Relaxed structures from a DFT study of interstitial H near the interface of amorphous Al2O3 on ZnO(11-20)

They can include metastable forms and reference structures, such as a clean host or a free molecule. Learned potentials proposed many of the starting structures, and made any amorphous part.

A periodic cell (Al50HO139Zn64, charge +1), relaxed in r2SCAN:
254
Lattice="11.2082 0 0 0 10.4233 0 0 0 24.4161" pbc="T T T"
Zn 7.513 2.713 0.26
O 3.93 7.169 0.521
O 9.686 1.743 0.603
Zn 3.818 5.17 0.624
O 7.561 10.063 0.598
Zn 9.553 10.212 0.605
O 7.542 4.622 0.703
Zn 1.862 2.627 0.813
O 1.861 4.623 0.771
Zn 1.98 7.918 0.781
Zn 7.63 7.941 0.822
O 1.992 9.819 0.82
Zn 3.736 0.082 0.943
O 3.778 2.088 0.859
O 9.463 7.285 0.854
Zn 9.3 5.253 0.953
O 6.722 2.09 2.197
Zn 4.818 7.813 2.25
Zn 6.729 0.135 2.306
Zn 10.342 2.527 2.271
O 4.724 4.654 2.291
Zn 6.63 5.214 2.255
O 4.877 9.802 2.341
O 1.035 1.969 2.407
Zn 4.881 2.689 2.403
O 10.404 4.523 2.383
O 1.116 7.183 2.442
O 6.673 7.21 2.355
Zn 10.474 7.82 2.439
O 10.38 9.775 2.359
Zn 1.028 10.405 2.364
Zn 1.031 5.232 2.48
O 9.473 1.964 3.948
Zn 7.614 2.624 3.857
O 7.581 4.595 3.917
O 3.902 7.206 3.901
O 7.613 9.793 3.905
O 3.905 1.967 3.954
Zn 2.027 2.571 3.994
O 2.02 4.55 4.018
Zn 3.866 5.23 3.953
Zn 9.454 5.168 4.002
O 9.478 7.149 4.006
Zn 2.041 7.84 4.025
Zn 7.617 7.809 3.956
O 2.029 9.809 3.998
Zn 3.904 10.407 3.954
Zn 9.478 10.411 3.972
O 6.715 1.954 5.519
Zn 6.687 5.186 5.541
Zn 4.833 7.791 5.532
Zn 6.713 10.398 5.542
O 1.096 1.95 5.623
Zn 4.85 2.585 5.56
Zn 10.432 2.562 5.554
O 10.428 4.538 5.598
O 4.816 4.564 5.556
Zn 1.081 5.171 5.628
O 1.089 7.151 5.62
O 6.693 7.163 5.582
Zn 10.43 7.779 5.594
O 4.847 9.765 5.558
O 10.431 9.759 5.588
Zn 1.086 10.398 5.605
Zn 7.669 2.54 7.129
O 7.647 4.517 7.135
O 3.917 1.933 7.176
O 9.537 1.913 7.207
Zn 2.049 2.56 7.227
O 2.026 4.537 7.244
Zn 9.511 5.143 7.226
Zn 3.889 5.164 7.174
O 3.884 7.143 7.153
O 9.513 7.124 7.221
Zn 2.019 7.772 7.217
Zn 7.654 7.765 7.172
O 2.036 9.748 7.22
O 7.659 9.739 7.155
Zn 3.903 10.381 7.152
Zn 9.524 10.359 7.226
Zn 6.707 5.116 8.733
Zn 4.849 7.76 8.73
O 4.873 9.729 8.747
O 6.762 1.894 8.78
Zn 4.901 2.543 8.755
Zn 10.485 2.517 8.808
O 4.834 4.519 8.79
O 10.455 4.494 8.843
O 6.692 7.096 8.787
Zn 10.453 7.739 8.818
Zn 6.748 10.341 8.786
Zn 1.115 10.383 8.832
O 1.158 1.934 8.889
Zn 1.111 5.12 8.876
O 1.112 7.11 8.876
O 10.471 9.713 8.857
O 7.66 4.46 10.309
Zn 2.186 7.78 10.331
Zn 3.926 10.394 10.322
O 3.994 1.942 10.389
Zn 7.735 2.482 10.368
Zn 3.916 5.096 10.412
O 9.45 7.03 10.376
O 3.985 7.08 10.384
Zn 7.57 7.697 10.382
O 2.073 9.715 10.419
O 7.725 9.658 10.366
O 9.611 1.831 10.464
Zn 2.123 2.541 10.502
O 2.029 4.541 10.523
Zn 9.535 5.035 10.489
Zn 9.6 10.284 10.522
O 4.95 9.723 11.861
O 6.813 1.78 12.034
Zn 10.665 2.354 12.039
Zn 4.918 2.473 12.046
Zn 6.819 5.054 11.981
Zn 4.851 7.741 12.007
O 10.508 4.345 12.095
O 4.919 4.485 12.057
Zn 9.772 7.824 12.069
Zn 6.851 10.18 12.086
O 1.345 1.779 12.178
O 6.676 7.042 12.222
O 10.617 9.539 12.215
Zn 1.29 10.249 12.18
Zn 1.14 5.011 12.263
O 1.443 7.178 12.288
H 0.657 7.751 12.255
O 8.005 4.084 13.118
O 8.192 9.12 13.103
O 9.086 6.466 13.268
O 2.754 9.407 13.266
O 9.316 1.493 13.429
O 3.79 1.603 13.394
Al 7.763 2.406 13.424
O 2.502 4.17 13.399
O 3.854 6.762 13.439
Al 4.248 10.329 13.459
Al 4.059 4.993 13.567
Al 7.694 7.5 13.647
Al 9.63 4.806 13.663
Al 2.462 7.774 13.747
Al 2.23 2.388 13.828
Al 9.613 9.914 13.969
O 0.217 5.567 14.331
O 5.691 9.946 14.329
O 0.581 2.879 14.359
O 11.12 0.254 14.625
O 6.791 2.001 14.828
Al 10.407 1.947 14.855
O 4.933 4.226 14.866
O 9.963 8.315 14.872
O 9.523 3.699 15.093
O 1.401 8.127 15.145
Al 11.176 7.068 15.199
Al 1.274 4.354 15.316
Al 6.801 0.281 15.401
O 7.454 7.34 15.39
O 8.552 10.36 15.503
O 2.428 0.409 15.727
O 2.72 5.568 15.735
O 2.53 2.998 15.76
Al 1.001 9.878 15.76
Al 6.172 3.228 15.965
Al 3.786 4.172 16.264
O 6.876 4.864 16.277
O 4.927 7.738 16.34
Al 8.957 7.765 16.294
Al 6.234 6.509 16.498
O 10.126 1.804 16.611
O 10.294 6.63 16.66
Al 9.966 3.564 16.808
Al 3.173 1.521 16.889
O 4.655 2.703 16.945
O 0.359 4.362 16.887
Al 3.413 6.758 17.02
O 6.31 0.09 17.063
Al 9.441 0.168 17.107
O 11.094 9.736 17.234
O 7.285 2.744 17.361
O 4.573 5.404 17.465
O 8.698 8.795 17.678
Al 5.009 9.13 17.658
O 1.712 6.838 17.763
O 3.918 0.07 17.871
Al 7.432 4.574 17.939
Al 0.17 5.913 18.019
O 7.184 6.591 18.035
Al 7.013 1.265 18.248
O 9.197 4.437 18.167
O 2.148 1.626 18.444
O 3.876 7.89 18.454
O 8.663 0.732 18.632
O 2.781 4.183 18.863
Al 7.583 8.101 18.893
Al 11.1 9.037 18.892
Al 4.507 4.51 19.048
Al 1.318 3.072 19.12
O 10.669 7.314 19.147
Al 2.82 0.167 19.225
O 6.259 4.174 19.243
Al 2.353 7.674 19.191
O 6.141 9.126 19.151
O 1.627 9.266 19.331
O 10.86 2.392 19.379
O 0.384 4.755 19.426
Al 9.961 3.953 19.771
O 6.273 1.487 19.929
Al 9.676 1.267 20.104
O 10.374 9.955 20.216
O 8.632 2.78 20.319
Al 6.96 3.14 20.541
O 2.169 6.65 20.518
O 8.145 7.743 20.514
Al 5.718 10.269 20.467
Al 2.329 4.82 20.697
Al 9.785 6.965 20.674
O 3.912 10.319 20.673
O 4.189 4.744 20.792
O 1.779 3.053 20.882
O 9.463 5.233 20.927
O 6.867 4.391 21.821
O 11.027 7.631 21.79
O 6.64 9.662 21.848
O 1.375 0.181 22.043
O 10.136 1.188 21.988
Al 10.873 9.942 21.982
Al 5.277 5.093 22.122
Al 7.095 7.792 22.13
Al 1.643 1.988 22.223
O 5.447 6.854 22.151
Al 1.594 7.096 22.178
O 1.832 5.272 22.391
Al 3.129 10.124 22.358
Al 8.636 4.945 22.531
O 2.919 8.284 22.551
O 3.293 1.588 22.739
O 8.473 6.798 22.796
O 8.765 3.295 23.121
Al 10.111 2.278 23.388
Al 4.568 7.931 23.417
O 0.667 2.801 23.509
O 4.617 4.179 23.515
O 10.166 9.226 23.461
O 6.119 1.581 23.638
O 10.288 5.315 23.61
Al 10.221 7.363 23.572
O 4.511 9.819 23.584
Al 6.357 10.171 23.617
Al 4.55 2.404 23.685
Al 0.831 5.058 23.786
O 6.381 8.255 23.819
O 0.864 6.979 23.938

A periodic cell (Al50HO139Zn64, net moment 1 μB), relaxed in r2SCAN:
254
Lattice="11.2082 0 0 0 10.4233 0 0 0 24.4161" pbc="T T T"
Zn 7.515 2.724 0.263
O 3.939 7.181 0.523
O 9.69 1.749 0.601
Zn 3.827 5.181 0.626
O 7.565 10.073 0.59
Zn 9.558 10.218 0.599
O 7.543 4.634 0.709
Zn 1.866 2.64 0.805
O 1.868 4.637 0.763
O 9.47 7.297 0.849
Zn 1.987 7.931 0.775
Zn 7.635 7.951 0.82
O 1.994 9.833 0.811
Zn 3.74 0.092 0.941
O 3.783 2.1 0.856
Zn 9.303 5.265 0.948
O 6.728 2.104 2.191
Zn 6.735 0.148 2.301
Zn 10.35 2.539 2.266
O 4.73 4.67 2.293
Zn 6.637 5.231 2.265
Zn 4.828 7.828 2.26
O 4.881 9.818 2.338
O 1.043 1.984 2.401
Zn 4.887 2.704 2.403
O 10.411 4.537 2.374
O 1.131 7.199 2.439
O 6.684 7.227 2.362
Zn 10.485 7.833 2.434
O 10.386 9.788 2.351
Zn 1.034 10.419 2.361
Zn 1.038 5.247 2.477
O 9.479 1.978 3.937
Zn 7.621 2.641 3.855
O 7.59 4.614 3.921
O 3.921 7.225 3.913
O 7.619 9.808 3.895
Zn 3.911 0 3.96
Zn 9.485 0.001 3.97
O 3.913 1.984 3.952
Zn 2.035 2.587 3.993
O 2.03 4.567 4.009
Zn 3.877 5.248 3.964
Zn 9.465 5.183 4.002
O 9.494 7.163 3.998
Zn 7.631 7.823 3.972
Zn 2.056 7.854 4.03
O 2.036 9.823 3.987
O 6.722 1.974 5.508
Zn 6.719 10.417 5.537
O 1.102 1.961 5.61
Zn 4.855 2.601 5.569
Zn 10.438 2.573 5.553
O 4.829 4.581 5.558
O 10.441 4.551 5.588
Zn 1.096 5.186 5.632
Zn 6.699 5.206 5.555
O 1.119 7.166 5.625
O 6.716 7.183 5.601
Zn 4.855 7.811 5.555
Zn 10.454 7.79 5.592
O 4.851 9.786 5.559
O 10.435 9.77 5.578
Zn 1.091 10.407 5.603
Zn 7.67 2.568 7.13
O 7.653 4.546 7.148
O 7.654 9.747 7.138
O 3.926 1.948 7.175
O 9.529 1.914 7.183
Zn 2.055 2.566 7.225
O 2.053 4.543 7.226
Zn 3.913 5.182 7.194
Zn 9.527 5.152 7.23
O 9.526 7.132 7.198
O 3.947 7.159 7.186
Zn 2.077 7.777 7.236
Zn 7.663 7.773 7.219
O 2.043 9.755 7.199
Zn 3.907 10.392 7.17
Zn 9.521 10.359 7.229
O 6.75 1.922 8.757
Zn 10.488 2.489 8.798
Zn 4.889 2.566 8.777
O 4.858 4.546 8.806
O 10.481 4.46 8.808
Zn 6.732 5.157 8.769
Zn 10.515 7.733 8.78
Zn 4.885 7.765 8.813
O 4.854 9.738 8.763
O 10.46 9.71 8.848
Zn 1.114 10.362 8.827
Zn 6.716 10.369 8.752
O 1.163 1.917 8.864
Zn 1.124 5.123 8.867
O 1.169 7.106 8.855
O 6.767 7.141 8.888
O 7.677 4.458 10.322
O 9.639 6.954 10.34
O 7.677 9.734 10.324
O 9.596 1.822 10.438
O 3.99 1.923 10.391
Zn 7.728 2.48 10.358
Zn 3.918 5.13 10.43
O 3.96 7.11 10.423
O 2.045 9.697 10.405
Zn 3.895 10.363 10.362
Zn 2.119 2.533 10.487
O 2.047 4.524 10.493
Zn 9.568 4.99 10.478
Zn 2.089 7.731 10.469
Zn 7.78 7.72 10.453
Zn 9.58 10.256 10.545
H 8.639 8.453 11.837
O 4.915 9.719 11.92
O 6.795 1.82 12.028
Zn 10.644 2.34 12.018
Zn 6.818 5.064 11.996
Zn 10.438 7.586 12.037
Zn 6.789 10.229 12.028
O 1.319 1.776 12.145
Zn 4.888 2.48 12.063
O 10.535 4.315 12.087
O 4.909 4.495 12.068
Zn 4.872 7.726 12.065
Zn 1.204 10.228 12.149
Zn 1.158 5.081 12.228
O 1.199 7.146 12.23
O 10.528 9.604 12.223
O 6.69 7.019 12.291
O 8.02 4.103 13.125
O 9.226 6.48 13.231
O 8.025 9.274 13.229
O 2.661 9.396 13.212
O 9.309 1.514 13.427
O 3.74 1.595 13.379
Al 7.758 2.424 13.421
O 2.482 4.161 13.38
O 3.737 6.763 13.398
Al 4.15 10.307 13.511
Al 4.021 5.011 13.572
Al 7.84 7.522 13.593
Al 2.276 7.743 13.579
Al 9.665 4.794 13.653
Al 2.188 2.395 13.754
Al 9.598 9.946 13.926
O 0.576 2.866 14.365
O 0.216 5.527 14.353
O 5.529 9.967 14.47
O 11.103 0.259 14.63
O 6.786 1.993 14.816
O 9.917 8.336 14.837
Al 10.398 1.946 14.861
O 4.922 4.222 14.853
O 9.52 3.694 15.096
Al 11.123 7.058 15.137
O 1.346 8.106 15.088
Al 1.278 4.337 15.318
O 7.504 7.322 15.345
Al 6.781 0.264 15.39
O 8.548 10.388 15.523
O 2.436 0.348 15.735
O 2.726 5.54 15.727
Al 0.993 9.844 15.724
O 2.519 2.977 15.777
Al 6.165 3.22 15.948
Al 3.784 4.15 16.257
O 6.87 4.856 16.26
O 4.959 7.712 16.333
Al 8.961 7.795 16.284
Al 6.286 6.521 16.439
O 10.137 1.814 16.625
O 10.292 6.649 16.639
Al 9.962 3.57 16.805
Al 3.167 1.504 16.863
O 4.66 2.683 16.931
O 0.357 4.36 16.896
Al 3.429 6.743 16.987
O 6.331 0.077 17.076
Al 9.445 0.182 17.1
O 11.088 9.729 17.221
O 7.282 2.749 17.357
O 4.551 5.376 17.47
Al 5.019 9.129 17.628
O 1.72 6.829 17.743
O 8.697 8.795 17.688
O 3.937 0.075 17.871
Al 7.421 4.578 17.925
Al 0.174 5.917 17.991
O 7.19 6.583 18.013
Al 7.018 1.266 18.236
O 9.189 4.44 18.166
O 2.145 1.617 18.438
O 3.874 7.896 18.42
O 8.668 0.739 18.634
O 2.772 4.173 18.879
Al 7.577 8.089 18.882
Al 11.101 9.041 18.876
Al 4.5 4.504 19.043
Al 1.316 3.066 19.109
O 10.676 7.317 19.134
Al 2.825 0.16 19.208
O 6.256 4.176 19.241
Al 2.356 7.67 19.161
O 6.134 9.105 19.152
O 1.628 9.262 19.322
O 10.859 2.398 19.379
O 0.383 4.766 19.423
Al 9.962 3.96 19.762
O 6.278 1.484 19.924
Al 9.675 1.272 20.097
O 10.382 9.959 20.211
O 8.635 2.786 20.325
Al 6.96 3.141 20.53
O 2.178 6.66 20.505
O 8.146 7.735 20.508
Al 5.718 10.264 20.45
Al 2.315 4.822 20.678
Al 9.793 6.966 20.654
O 3.912 10.32 20.669
O 4.184 4.745 20.791
O 1.765 3.053 20.882
O 9.464 5.239 20.924
O 6.867 4.39 21.817
O 11.026 7.63 21.782
O 6.639 9.663 21.84
O 1.377 0.182 22.045
O 10.136 1.192 21.987
Al 10.875 9.948 21.973
Al 5.275 5.095 22.113
Al 7.097 7.795 22.123
Al 1.644 1.989 22.22
O 5.45 6.856 22.151
Al 1.599 7.103 22.16
O 1.826 5.281 22.377
Al 3.133 10.128 22.35
Al 8.634 4.951 22.522
O 2.925 8.287 22.549
O 3.296 1.594 22.736
O 8.467 6.799 22.8
O 8.77 3.308 23.128
Al 10.114 2.284 23.386
Al 4.574 7.937 23.415
O 0.671 2.798 23.51
O 4.62 4.187 23.513
O 10.166 9.231 23.451
O 6.121 1.588 23.634
O 10.294 5.327 23.607
Al 10.223 7.367 23.562
O 4.513 9.825 23.581
Al 6.359 10.177 23.608
Al 4.552 2.411 23.68
Al 0.837 5.079 23.782
O 6.385 8.262 23.816
O 0.871 6.993 23.93

A periodic cell (Al50HO139Zn64, charge +1), relaxed in r2SCAN:
254
Lattice="11.2082 0 0 0 10.4233 0 0 0 24.4161" pbc="T T T"
Zn 7.524 2.716 0.258
O 3.932 7.176 0.51
O 9.684 1.749 0.596
Zn 3.818 5.176 0.624
O 7.568 10.068 0.591
Zn 9.559 10.215 0.592
O 7.548 4.626 0.696
O 3.779 2.09 0.847
Zn 1.863 2.63 0.8
O 1.863 4.626 0.764
O 9.467 7.286 0.843
Zn 1.983 7.922 0.775
Zn 7.635 7.947 0.821
O 1.991 9.824 0.792
Zn 3.735 0.082 0.925
Zn 9.306 5.258 0.945
O 6.726 2.095 2.186
Zn 4.826 7.815 2.245
Zn 6.736 0.14 2.299
Zn 10.347 2.532 2.262
O 4.729 4.659 2.286
Zn 6.637 5.217 2.251
O 4.884 9.805 2.315
O 10.388 9.777 2.342
Zn 1.034 10.408 2.343
O 1.039 1.972 2.394
Zn 4.885 2.694 2.392
O 10.409 4.527 2.374
O 1.124 7.187 2.434
O 6.681 7.213 2.354
Zn 10.48 7.822 2.429
Zn 1.036 5.236 2.476
Zn 7.619 2.63 3.847
O 3.912 1.971 3.943
O 9.478 1.967 3.936
O 7.587 4.6 3.914
O 3.916 7.209 3.898
O 7.624 9.794 3.887
Zn 3.917 10.41 3.934
Zn 2.035 2.576 3.98
O 2.028 4.555 4.011
Zn 3.876 5.234 3.953
Zn 9.461 5.172 3.997
O 9.49 7.152 3.997
Zn 2.054 7.841 4.02
Zn 7.627 7.809 3.959
O 2.043 9.81 3.967
Zn 9.488 10.413 3.956
O 6.72 1.957 5.505
Zn 10.438 2.567 5.542
Zn 6.694 5.191 5.541
Zn 4.848 7.792 5.535
O 4.864 9.766 5.53
Zn 6.728 10.4 5.525
O 1.101 1.952 5.605
Zn 4.855 2.587 5.553
O 10.436 4.543 5.592
O 4.823 4.566 5.557
Zn 1.091 5.176 5.625
O 1.111 7.154 5.618
O 6.709 7.167 5.588
Zn 10.449 7.778 5.587
O 10.45 9.758 5.563
Zn 1.102 10.4 5.571
Zn 7.67 2.548 7.117
O 7.649 4.524 7.14
O 7.692 9.738 7.122
Zn 3.919 10.381 7.123
O 3.921 1.935 7.167
O 9.537 1.917 7.188
Zn 2.051 2.56 7.211
O 2.035 4.536 7.239
Zn 9.517 5.147 7.221
Zn 3.898 5.165 7.18
O 3.917 7.141 7.163
O 9.527 7.127 7.209
Zn 2.052 7.771 7.225
Zn 7.663 7.762 7.192
O 2.056 9.749 7.175
Zn 9.552 10.363 7.199
Zn 6.714 5.143 8.738
O 4.927 9.709 8.684
Zn 6.786 10.343 8.741
O 6.749 1.897 8.758
Zn 10.479 2.52 8.795
Zn 4.889 2.555 8.754
O 4.839 4.529 8.809
O 10.454 4.494 8.841
O 6.743 7.116 8.834
Zn 4.876 7.735 8.765
Zn 10.473 7.735 8.804
O 10.488 9.719 8.843
Zn 1.132 10.381 8.777
O 1.151 1.93 8.869
Zn 1.107 5.132 8.863
O 1.133 7.113 8.858
Zn 7.707 2.512 10.342
O 7.65 4.483 10.323
O 2.175 9.663 10.287
O 7.7 9.657 10.345
Zn 4.057 10.364 10.258
O 9.572 1.835 10.428
O 3.958 1.914 10.374
Zn 3.918 5.134 10.427
O 3.974 7.108 10.407
O 9.552 7.057 10.405
Zn 2.097 7.689 10.448
Zn 2.098 2.59 10.473
O 2.034 4.556 10.515
Zn 9.528 5.055 10.486
Zn 7.678 7.681 10.458
Zn 9.538 10.293 10.454
O 4.946 9.729 11.907
Zn 1.866 0.072 11.951
O 6.751 1.835 11.994
Zn 10.588 2.361 12.029
Zn 4.84 2.49 12.046
Zn 6.762 5.077 11.983
Zn 6.837 10.234 12.024
O 1.26 1.81 12.141
O 10.496 4.343 12.1
O 4.854 4.494 12.102
Zn 10.471 7.482 12.065
Zn 4.852 7.72 12.061
O 6.707 7.054 12.202
O 1.203 7.152 12.205
O 10.309 9.514 12.249
Zn 1.151 5.029 12.26
H 11.099 9.963 12.585
O 7.952 4.15 13.15
O 9.195 6.519 13.197
O 2.719 9.366 13.227
O 3.698 1.557 13.337
O 7.943 9.252 13.258
O 9.229 1.571 13.403
Al 7.685 2.46 13.395
O 3.703 6.764 13.389
O 2.424 4.146 13.501
Al 4.211 10.293 13.5
Al 3.969 5.015 13.613
Al 7.79 7.524 13.599
Al 2.23 7.729 13.589
Al 9.611 4.83 13.657
Al 2.194 2.274 14.054
Al 9.387 9.876 14.102
O 0.537 2.852 14.404
O 0.175 5.608 14.361
O 5.489 9.945 14.539
O 10.971 0.22 14.55
O 6.679 2.007 14.765
Al 10.317 1.952 14.826
O 4.907 4.272 14.901
O 1.242 8.174 15.048
O 9.725 8.308 14.998
O 9.493 3.732 15.097
Al 11.009 7.111 15.213
Al 1.285 4.408 15.251
O 7.395 7.194 15.282
Al 6.721 0.305 15.419
O 2.28 0.62 15.496
O 8.48 0.085 15.577
O 2.739 5.601 15.74
Al 0.935 9.92 15.656
O 2.514 3.047 15.805
Al 6.09 3.209 15.927
Al 3.761 4.212 16.32
O 4.897 7.716 16.341
O 6.844 4.801 16.396
Al 6.215 6.48 16.469
Al 8.742 7.6 16.492
O 10.162 1.835 16.607
O 10.227 6.585 16.704
Al 3.114 1.542 16.843
Al 10.062 3.595 16.765
O 4.616 2.703 16.949
O 0.416 4.405 16.864
Al 3.418 6.786 17.018
O 6.271 0.02 17.091
Al 9.472 0.21 17.117
O 11.17 9.817 17.196
O 7.212 2.564 17.293
O 4.588 5.433 17.498
Al 4.989 9.116 17.621
O 3.78 0 17.702
O 1.718 6.873 17.743
O 8.887 8.902 17.741
O 7.357 6.953 17.778
Al 7.468 4.207 17.904
Al 0.196 5.928 18.002
O 9.195 4.331 18.141
Al 6.982 1.153 18.286
O 2.142 1.634 18.418
O 3.883 7.907 18.488
O 8.661 0.76 18.656
Al 11.046 9.04 18.825
O 2.804 4.186 18.859
Al 7.645 8.293 18.899
Al 1.329 3.08 19.122
Al 4.534 4.51 19.05
O 10.693 7.307 19.144
Al 2.787 0.141 19.155
O 6.298 4.147 19.231
Al 2.337 7.688 19.189
O 6.136 9.204 19.171
O 1.587 9.265 19.322
O 10.883 2.381 19.421
O 0.38 4.747 19.39
Al 9.974 3.943 19.765
O 6.257 1.493 19.959
Al 9.681 1.264 20.121
O 10.365 9.947 20.202
O 8.633 2.785 20.322
O 2.171 6.641 20.505
O 8.148 7.769 20.497
Al 5.687 10.29 20.507
Al 6.966 3.13 20.579
O 3.882 10.331 20.623
Al 2.365 4.824 20.702
Al 9.788 6.972 20.655
O 4.223 4.743 20.789
O 1.804 3.068 20.878
O 9.469 5.238 20.906
O 6.875 4.402 21.826
O 11.029 7.635 21.781
O 6.641 9.67 21.854
O 1.369 0.189 22.034
O 10.122 1.173 21.989
Al 10.874 9.929 21.963
Al 5.289 5.103 22.134
O 5.451 6.863 22.144
Al 7.099 7.801 22.124
Al 1.65 1.991 22.209
Al 1.596 7.098 22.164
Al 3.118 10.127 22.333
O 1.856 5.278 22.391
Al 8.654 4.952 22.519
O 2.921 8.289 22.528
O 3.302 1.589 22.72
O 8.478 6.803 22.776
O 8.774 3.3 23.108
Al 10.114 2.275 23.38
Al 4.569 7.939 23.407
O 0.67 2.798 23.494
O 4.62 4.183 23.513
O 10.168 9.225 23.451
O 6.123 1.587 23.626
O 10.296 5.321 23.595
Al 10.226 7.367 23.56
O 4.51 9.824 23.558
Al 6.359 10.175 23.62
Al 4.552 2.406 23.676
Al 0.84 5.069 23.779
O 6.383 8.259 23.818
O 0.87 6.984 23.926
